| Compound | System | Method | Remark | Result |
|---|---|---|---|---|
| F-terminated amorphous HfO<sub>2</sub> (6.7 F nm⁻²) | F atom (bonded to Hf of the surface; one of 2 alike) of reacted NF3 (split into NO (with O from the slab, with no bond to the surface) and 3 × F (on Hf)), 0.84 nm⁻² coverage | HSE06 ΔSCF on r²SCAN+rVV10 geometries | not checked against measurements; one small patch, and a learned potential made the glass; the surface is metastable, as it has a lower form; other products may be lower | F 1s core-level shift (CLS) from the line of F bound to N in gas-phase NF<sub>3</sub> -4.92 eV |
| F-terminated amorphous Al<sub>2</sub>O<sub>3</sub> (7.2 F nm⁻²) | F atom (bonded to C; one of 2 alike) of intact adsorbed CF2, 0.90 nm⁻² coverage | HSE06 ΔSCF on r²SCAN+rVV10 geometries | not checked against measurements; one small patch, and a learned potential made the glass; the surface is metastable, as it has a lower form; at best metastable, as a reacted form is lower; less sure, as electrons probably drifted into a level that the hole pulls down | F 1s core-level shift (CLS) from the line of F bound to C in gas-phase CF<sub>2</sub> 1.04 eV |
| bare TiO<sub>2</sub> anatase (101) surface | F atom (bonded to C, and to Ti of the surface) of intact adsorbed octafluorocyclobutane, 0.86 nm⁻² coverage | r²SCAN ΔSCF on r²SCAN+rVV10 geometries | not checked against measurements | F 1s core-level shift (CLS) from the line of F bound to C in gas-phase C<sub>4</sub>F<sub>8</sub> -0.69 eV; initial-state term of ΔE<sub>B</sub>(F 1s) relative to F attached to C in C<sub>4</sub>F<sub>8</sub> gas 0.82 eV; core-hole screening part of the F 1s CLS relative to F bonded to C in an isolated C<sub>4</sub>F<sub>8</sub> molecule -1.51 eV |